At the HSE06 (partly with r2SCAN force constants) + T-matrix and Boltzmann transport level, interstitial Al in C (Fd-3m) (charge +2, 1 unpaired electron, no free-carrier scattering, 1e20 defects/cm³) (remark: the same calculation in r2SCAN missed its lab check on dopants that give free carriers; leaves out scattering by the defect's spin or reorientation; from a small supercell, whose images affect the defect strongly) shows a mean phonon-defect scattering rate from the force-constant change alone (4 THz) of 0.50 ns⁻¹, a mean phonon-defect scattering rate from the force-constant change alone (6 THz) of 2.9 ns⁻¹, a mean phonon-defect scattering rate from the force-constant change alone (8 THz) of 11 ns⁻¹, a mean phonon-defect scattering rate from the force-constant change alone (12 THz) of 78 ns⁻¹, a mean phonon-defect scattering rate from the force-constant change alone (16 THz) of 190 ns⁻¹ and a mean phonon-defect scattering rate from the force-constant change alone (24 THz) of 220 ns⁻¹. At the r2SCAN + T-matrix and Boltzmann transport level, Fe at an interstitial site in alpha-Al$_2$O$_3$ (R-3c) ([defect] = 1×10²⁰ cm⁻³, q = +2, ignoring scattering from mobile carriers) (remark: this method missed its lab check on dopants that give free carriers; the defect's scattering is probably a little low) shows a mean phonon-defect scattering rate from the force-constant change alone (2 THz) of 0.76 ns⁻¹, a mean phonon-defect scattering rate from the force-constant change alone (3 THz) of 3.9 ns⁻¹, a mean phonon-defect scattering rate from the force-constant change alone (4 THz) of 13 ns⁻¹, a mean phonon-defect scattering rate from the force-constant change alone (6 THz) of 90 ns⁻¹, a mean phonon-defect scattering rate from the force-constant change alone (8 THz) of 170 ns⁻¹ and a mean phonon-defect scattering rate from the force-constant change alone (12 THz) of 190 ns⁻¹. At the r2SCAN + T-matrix and Boltzmann transport level, H on O's site in monoclinic HfO2 (P21/c) (threefold O site, charge +1, no free-carrier scattering, 1e20 defects/cm³) (remark: this method missed its lab check on dopants that give free carriers; the defect's scattering is probably a little low; the host's anharmonic force constants fit less well than usual) shows a mean phonon-defect scattering rate from the force-constant change alone (1.5 THz) of 1.2 ns⁻¹, a mean phonon-defect scattering rate from the force-constant change alone (2 THz) of 4.5 ns⁻¹, a mean phonon-defect scattering rate from the force-constant change alone (3 THz) of 18 ns⁻¹, a mean phonon-defect scattering rate from the force-constant change alone (4 THz) of 26 ns⁻¹, a mean phonon-defect scattering rate from the force-constant change alone (6 THz) of 55 ns⁻¹ and a mean phonon-defect scattering rate from the force-constant change alone (8 THz) of 81 ns⁻¹. According to PBEsol (partly with r2SCAN force constants) + T-matrix and Boltzmann transport, Ga on C's site in 4H-SiC (P63mc) (4H polytype, hexagonal (h) C site, charge +2, 3 unpaired electrons, no free-carrier scattering, 1e20 defects/cm³) (remark: the same calculation in r2SCAN missed its lab check on dopants that give free carriers; the defect's scattering is probably a little low; leaves out scattering by the defect's spin or reorientation; from a small supercell, whose images affect the defect strongly) has a mean phonon-defect scattering rate from the force-constant change alone (2 THz) of 0.37 ns⁻¹, a mean phonon-defect scattering rate from the force-constant change alone (3 THz) of 1.9 ns⁻¹, a mean phonon-defect scattering rate from the force-constant change alone (4 THz) of 7.3 ns⁻¹, a mean phonon-defect scattering rate from the force-constant change alone (6 THz) of 220 ns⁻¹, a mean phonon-defect scattering rate from the force-constant change alone (8 THz) of 140 ns⁻¹ and a mean phonon-defect scattering rate from the force-constant change alone (12 THz) of 110 ns⁻¹. At the HSE06 (partly with r2SCAN force constants) + T-matrix and Boltzmann transport level, As substituting for In in ZnInGaO$_4$ (R3m) (ordered host, 1×10²⁰ defects per cm³ in charge state +2, excluding free-carrier scattering) (remark: the same calculation in r2SCAN missed its lab check on dopants that give free carriers; the defect's scattering is probably a little low; the real, disordered material conducts heat much less well) shows a mean phonon-defect scattering rate from the force-constant change alone (0.5 THz) of 0.018 ns⁻¹, a mean phonon-defect scattering rate from the force-constant change alone (1 THz) of 0.25 ns⁻¹, a mean phonon-defect scattering rate from the force-constant change alone (1.5 THz) of 1.2 ns⁻¹, a mean phonon-defect scattering rate from the force-constant change alone (2 THz) of 4.5 ns⁻¹, a mean phonon-defect scattering rate from the force-constant change alone (3 THz) of 65 ns⁻¹ and a mean phonon-defect scattering rate from the force-constant change alone (4 THz) of 82 ns⁻¹. According to PBEsol (partly with r2SCAN force constants) + T-matrix and Boltzmann transport, C substituting for N in wurtzite AlN ([defect] = 1×10²⁰ cm⁻³, q = -1, ignoring scattering from mobile carriers) (remark: the same calculation in r2SCAN missed its lab check on dopants that give free carriers; the defect's scattering is probably a little low; the change in the bonds probably reaches beyond the atoms calculated) has a mean phonon-defect scattering rate from the force-constant change alone (2 THz) of 0.067 ns⁻¹, a mean phonon-defect scattering rate from the force-constant change alone (3 THz) of 0.43 ns⁻¹, a mean phonon-defect scattering rate from the force-constant change alone (4 THz) of 1.6 ns⁻¹, a mean phonon-defect scattering rate from the force-constant change alone (6 THz) of 22 ns⁻¹, a mean phonon-defect scattering rate from the force-constant change alone (8 THz) of 22 ns⁻¹ and a mean phonon-defect scattering rate from the force-constant change alone (12 THz) of 12 ns⁻¹. According to HSE06 (partly with r2SCAN force constants) + T-matrix and Boltzmann transport, N substituting for As in zinc-blende AlAs (uncharged defects, concentration 1×10^20 cm^-3) (remark: the same calculation in r2SCAN missed its lab check) has a mean phonon-defect scattering rate from the force-constant change alone (0.5 THz) of 0.0029 ns⁻¹, a mean phonon-defect scattering rate from the force-constant change alone (1 THz) of 0.072 ns⁻¹, a mean phonon-defect scattering rate from the force-constant change alone (1.5 THz) of 0.73 ns⁻¹, a mean phonon-defect scattering rate from the force-constant change alone (2 THz) of 4.0 ns⁻¹, a mean phonon-defect scattering rate from the force-constant change alone (3 THz) of 43 ns⁻¹ and a mean phonon-defect scattering rate from the force-constant change alone (4 THz) of 96 ns⁻¹. At the PBEsol (partly with r2SCAN force constants) + T-matrix and Boltzmann transport level, H at an interstitial site in c-In$_2$O$_3$ ([defect] = 1×10²⁰ cm⁻³, q = +1, ignoring scattering from mobile carriers) (remark: the same calculation in r2SCAN missed its lab check on dopants that give free carriers; the defect's scattering is probably a little low) shows a mean phonon-defect scattering rate from the force-constant change alone (0.5 THz) of 0.013 ns⁻¹, a mean phonon-defect scattering rate from the force-constant change alone (1 THz) of 0.22 ns⁻¹, a mean phonon-defect scattering rate from the force-constant change alone (1.5 THz) of 1.3 ns⁻¹, a mean phonon-defect scattering rate from the force-constant change alone (2 THz) of 5.4 ns⁻¹, a mean phonon-defect scattering rate from the force-constant change alone (3 THz) of 23 ns⁻¹ and a mean phonon-defect scattering rate from the force-constant change alone (4 THz) of 28 ns⁻¹. At the r2SCAN + T-matrix and Boltzmann transport level, P at an interstitial site in diamond-cubic Ge (Fd-3m) ([defect] = 1×10²⁰ cm⁻³, q = +1, ignoring scattering from mobile carriers) (remark: this method missed its lab check on dopants that give free carriers) shows a mean phonon-defect scattering rate from the force-constant change alone (0.5 THz) of 1.4 ns⁻¹, a mean phonon-defect scattering rate from the force-constant change alone (1 THz) of 150 ns⁻¹, a mean phonon-defect scattering rate from the force-constant change alone (1.5 THz) of 58 ns⁻¹, a mean phonon-defect scattering rate from the force-constant change alone (2 THz) of 91 ns⁻¹, a mean phonon-defect scattering rate from the force-constant change alone (3 THz) of 73 ns⁻¹ and a mean phonon-defect scattering rate from the force-constant change alone (4 THz) of 33 ns⁻¹. At the HSE06 (partly with r2SCAN force constants) + T-matrix and Boltzmann transport level, Ta at an interstitial site in cubic BAs (F-43m) ([defect] = 1×10²⁰ cm⁻³, q = +1, ignoring scattering from mobile carriers) (remark: the same calculation in r2SCAN missed its lab check on dopants that give free carriers; from a small supercell, whose images affect the defect strongly) shows a mean phonon-defect scattering rate from the force-constant change alone (1.5 THz) of 7.2 ns⁻¹, a mean phonon-defect scattering rate from the force-constant change alone (2 THz) of 39 ns⁻¹, a mean phonon-defect scattering rate from the force-constant change alone (3 THz) of 150 ns⁻¹, a mean phonon-defect scattering rate from the force-constant change alone (4 THz) of 180 ns⁻¹, a mean phonon-defect scattering rate from the force-constant change alone (6 THz) of 140 ns⁻¹ and a mean phonon-defect scattering rate from the force-constant change alone (8 THz) of 120 ns⁻¹. At the r2SCAN + T-matrix and Boltzmann transport level, C substituting for O in rutile GeO$_2$ (P4$_2$/mnm) (uncharged defects, concentration 1×10^20 cm^-3) (remark: this method missed its lab check; the change in the bonds probably reaches beyond the atoms calculated) shows a mean phonon-defect scattering rate from the force-constant change alone (1.5 THz) of 0.29 ns⁻¹, a mean phonon-defect scattering rate from the force-constant change alone (2 THz) of 0.96 ns⁻¹, a mean phonon-defect scattering rate from the force-constant change alone (3 THz) of 6.8 ns⁻¹, a mean phonon-defect scattering rate from the force-constant change alone (4 THz) of 42 ns⁻¹, a mean phonon-defect scattering rate from the force-constant change alone (6 THz) of 49 ns⁻¹ and a mean phonon-defect scattering rate from the force-constant change alone (8 THz) of 30 ns⁻¹. At the r2SCAN + T-matrix and Boltzmann transport level, Sb on As's site in zinc-blende InAs (F-43m) (neutral, 1e20 defects/cm³) (remark: this method missed its lab check; the host's gap nearly or wholly closes in this functional) shows a mean phonon-defect scattering rate from the force-constant change alone (0.5 THz) of 0.0049 ns⁻¹, a mean phonon-defect scattering rate from the force-constant change alone (1 THz) of 0.24 ns⁻¹, a mean phonon-defect scattering rate from the force-constant change alone (1.5 THz) of 11 ns⁻¹ and a mean phonon-defect scattering rate from the force-constant change alone (2 THz) of 6.7 ns⁻¹. At the r2SCAN + T-matrix and Boltzmann transport level, interstitial N in zinc-blende GaAs (F-43m) (charge -1, no free-carrier scattering, 1e20 defects/cm³) (remark: this method missed its lab check on dopants that give free carriers; the defect's scattering is probably a little low; rough, as an atom is too loosely held to be harmonic) shows a mean phonon-defect scattering rate from the force-constant change alone (0.5 THz) of 0.34 ns⁻¹, a mean phonon-defect scattering rate from the force-constant change alone (1 THz) of 17 ns⁻¹, a mean phonon-defect scattering rate from the force-constant change alone (1.5 THz) of 140 ns⁻¹, a mean phonon-defect scattering rate from the force-constant change alone (2 THz) of 70 ns⁻¹, a mean phonon-defect scattering rate from the force-constant change alone (3 THz) of 51 ns⁻¹ and a mean phonon-defect scattering rate from the force-constant change alone (4 THz) of 10 ns⁻¹. At the PBEsol (partly with r2SCAN force constants) + T-matrix and Boltzmann transport level, P at an interstitial site in cubic BN ([defect] = 1×10²⁰ cm⁻³, q = +1, ignoring scattering from mobile carriers) (remark: the same calculation in r2SCAN missed its lab check on dopants that give free carriers; the defect's scattering is probably a little low) shows a mean phonon-defect scattering rate from the force-constant change alone (3 THz) of 6.3 ns⁻¹, a mean phonon-defect scattering rate from the force-constant change alone (4 THz) of 37 ns⁻¹, a mean phonon-defect scattering rate from the force-constant change alone (6 THz) of 390 ns⁻¹, a mean phonon-defect scattering rate from the force-constant change alone (8 THz) of 130 ns⁻¹, a mean phonon-defect scattering rate from the force-constant change alone (12 THz) of 120 ns⁻¹ and a mean phonon-defect scattering rate from the force-constant change alone (16 THz) of 170 ns⁻¹. At the r2SCAN + T-matrix and Boltzmann transport level, N substituting for Sb in cubic AlSb (uncharged defects, concentration 1×10^20 cm^-3) (remark: this method missed its lab check) shows a mean phonon-defect scattering rate from the force-constant change alone (0.5 THz) of 0.014 ns⁻¹, a mean phonon-defect scattering rate from the force-constant change alone (1 THz) of 0.57 ns⁻¹, a mean phonon-defect scattering rate from the force-constant change alone (1.5 THz) of 8.0 ns⁻¹, a mean phonon-defect scattering rate from the force-constant change alone (2 THz) of 41 ns⁻¹ and a mean phonon-defect scattering rate from the force-constant change alone (3 THz) of 130 ns⁻¹. According to r2SCAN + T-matrix and Boltzmann transport, Rh on Si's site in diamond cubic Si (Fd-3m) (charge +1, no free-carrier scattering, 1e20 defects/cm³) (remark: this method missed its lab check on dopants that give free carriers) has a mean phonon-defect scattering rate from the force-constant change alone (1 THz) of 0.041 ns⁻¹, a mean phonon-defect scattering rate from the force-constant change alone (1.5 THz) of 0.20 ns⁻¹, a mean phonon-defect scattering rate from the force-constant change alone (2 THz) of 0.60 ns⁻¹, a mean phonon-defect scattering rate from the force-constant change alone (3 THz) of 4.2 ns⁻¹, a mean phonon-defect scattering rate from the force-constant change alone (4 THz) of 83 ns⁻¹ and a mean phonon-defect scattering rate from the force-constant change alone (6 THz) of 77 ns⁻¹. According to r2SCAN + T-matrix and Boltzmann transport, Fe substituting for Ga in β-Ga$_2$O$_3$ (C2/m) (octahedral Ga site, neutral charge state with 5 unpaired electrons, defect concentration 1×10²⁰ cm⁻³) (remark: this method missed its lab check; leaves out scattering by the defect's spin or reorientation; the change in the bonds probably reaches beyond the atoms calculated; the longest shear waves are probably too slow) has a mean phonon-defect scattering rate from the force-constant change alone (1 THz) of 0.010 ns⁻¹. At the PBEsol (partly with r2SCAN force constants) + T-matrix and Boltzmann transport level, Si substituting for Al in zinc-blende AlP ([defect] = 1×10²⁰ cm⁻³, q = +1, ignoring scattering from mobile carriers) (remark: the same calculation in r2SCAN missed its lab check on dopants that give free carriers; the defect's scattering is probably a little low) shows a mean phonon-defect scattering rate from the force-constant change alone (1 THz) of 0.016 ns⁻¹, a mean phonon-defect scattering rate from the force-constant change alone (1.5 THz) of 0.092 ns⁻¹, a mean phonon-defect scattering rate from the force-constant change alone (2 THz) of 0.38 ns⁻¹, a mean phonon-defect scattering rate from the force-constant change alone (3 THz) of 6.4 ns⁻¹, a mean phonon-defect scattering rate from the force-constant change alone (4 THz) of 28 ns⁻¹ and a mean phonon-defect scattering rate from the force-constant change alone (6 THz) of 66 ns⁻¹. At the PBEsol (partly with r2SCAN force constants) + T-matrix and Boltzmann transport level, Si substituting for B in zinc-blende BP (F-43m) ([defect] = 1×10²⁰ cm⁻³, q = +1, ignoring scattering from mobile carriers) (remark: the same calculation in r2SCAN missed its lab check on dopants that give free carriers) shows a mean phonon-defect scattering rate from the force-constant change alone (1.5 THz) of 0.012 ns⁻¹, a mean phonon-defect scattering rate from the force-constant change alone (2 THz) of 0.040 ns⁻¹, a mean phonon-defect scattering rate from the force-constant change alone (3 THz) of 0.23 ns⁻¹, a mean phonon-defect scattering rate from the force-constant change alone (4 THz) of 0.89 ns⁻¹, a mean phonon-defect scattering rate from the force-constant change alone (6 THz) of 13 ns⁻¹ and a mean phonon-defect scattering rate from the force-constant change alone (8 THz) of 64 ns⁻¹. At the HSE06 (partly with r2SCAN force constants) + T-matrix and Boltzmann transport level, Sn substituting for Zn in wurtzite ZnO ([defect] = 1×10²⁰ cm⁻³, q = +2, ignoring scattering from mobile carriers) (remark: the same calculation in r2SCAN missed its lab check on dopants that give free carriers; the defect's scattering is probably a little low; the change in the bonds probably reaches beyond the atoms calculated) shows a mean phonon-defect scattering rate from the force-constant change alone (1.5 THz) of 1.5 ns⁻¹, a mean phonon-defect scattering rate from the force-constant change alone (2 THz) of 5.2 ns⁻¹, a mean phonon-defect scattering rate from the force-constant change alone (3 THz) of 40 ns⁻¹ and a mean phonon-defect scattering rate from the force-constant change alone (4 THz) of 38 ns⁻¹. According to PBEsol (partly with r2SCAN force constants) + T-matrix and Boltzmann transport, Sn substituting for Si in zinc-blende Ge$_{0.5}$Si$_{0.5}$ (ordered cell, neutral defect density 1e20 cm⁻³) (remark: the same calculation in r2SCAN missed its lab check; the real, disordered material conducts heat much less well) has a mean phonon-defect scattering rate from the force-constant change alone (0.5 THz) of 0.0015 ns⁻¹, a mean phonon-defect scattering rate from the force-constant change alone (1 THz) of 0.027 ns⁻¹, a mean phonon-defect scattering rate from the force-constant change alone (1.5 THz) of 0.20 ns⁻¹, a mean phonon-defect scattering rate from the force-constant change alone (2 THz) of 2.8 ns⁻¹, a mean phonon-defect scattering rate from the force-constant change alone (3 THz) of 31 ns⁻¹ and a mean phonon-defect scattering rate from the force-constant change alone (4 THz) of 18 ns⁻¹. According to r2SCAN + T-matrix and Boltzmann transport, N substituting for O in rutile SnO$_2$ (uncharged, spin moment 1 μ$_B$ per defect, 1e20 defects per cm³) (remark: this method missed its lab check; leaves out scattering by the defect's spin or reorientation) has a mean phonon-defect scattering rate from the force-constant change alone (1.5 THz) of 0.12 ns⁻¹, a mean phonon-defect scattering rate from the force-constant change alone (2 THz) of 0.46 ns⁻¹, a mean phonon-defect scattering rate from the force-constant change alone (3 THz) of 4.1 ns⁻¹, a mean phonon-defect scattering rate from the force-constant change alone (4 THz) of 6.8 ns⁻¹, a mean phonon-defect scattering rate from the force-constant change alone (6 THz) of 5.9 ns⁻¹ and a mean phonon-defect scattering rate from the force-constant change alone (8 THz) of 23 ns⁻¹. At the HSE06 (partly with r2SCAN force constants) + T-matrix and Boltzmann transport level, Si substituting for Ga in zinc-blende GaSb ([defect] = 1×10²⁰ cm⁻³, q = +1, ignoring scattering from mobile carriers) (remark: the same calculation in r2SCAN missed its lab check on dopants that give free carriers; the defect's scattering is probably a little low) shows a mean phonon-defect scattering rate from the force-constant change alone (0.5 THz) of 0.0031 ns⁻¹, a mean phonon-defect scattering rate from the force-constant change alone (1 THz) of 0.067 ns⁻¹, a mean phonon-defect scattering rate from the force-constant change alone (1.5 THz) of 2.4 ns⁻¹, a mean phonon-defect scattering rate from the force-constant change alone (2 THz) of 15 ns⁻¹ and a mean phonon-defect scattering rate from the force-constant change alone (3 THz) of 6.6 ns⁻¹. According to PBEsol (partly with r2SCAN force constants) + T-matrix and Boltzmann transport, Cu at an interstitial site in zinc-blende InP ([defect] = 1×10²⁰ cm⁻³, q = +1, ignoring scattering from mobile carriers) (remark: the same calculation in r2SCAN missed its lab check on dopants that give free carriers; the defect's scattering is probably a little low; rough, as an atom is too loosely held to be harmonic) has a mean phonon-defect scattering rate from the force-constant change alone (0.5 THz) of 0.018 ns⁻¹, a mean phonon-defect scattering rate from the force-constant change alone (1 THz) of 1.1 ns⁻¹, a mean phonon-defect scattering rate from the force-constant change alone (1.5 THz) of 39 ns⁻¹, a mean phonon-defect scattering rate from the force-constant change alone (2 THz) of 43 ns⁻¹ and a mean phonon-defect scattering rate from the force-constant change alone (3 THz) of 11 ns⁻¹. At the HSE06 (partly with r2SCAN force constants) + T-matrix and Boltzmann transport level, Ru substituting for Ga in wurtzite GaN ([defect] = 1×10²⁰ cm⁻³, q = +1, ignoring scattering from mobile carriers) (remark: the same calculation in r2SCAN missed its lab check on dopants that give free carriers; the defect's scattering is probably a little low; from a small supercell, whose images affect the defect strongly) shows a mean phonon-defect scattering rate from the force-constant change alone (1 THz) of 0.016 ns⁻¹, a mean phonon-defect scattering rate from the force-constant change alone (1.5 THz) of 0.093 ns⁻¹, a mean phonon-defect scattering rate from the force-constant change alone (2 THz) of 0.35 ns⁻¹, a mean phonon-defect scattering rate from the force-constant change alone (3 THz) of 3.5 ns⁻¹, a mean phonon-defect scattering rate from the force-constant change alone (4 THz) of 49 ns⁻¹ and a mean phonon-defect scattering rate from the force-constant change alone (6 THz) of 27 ns⁻¹.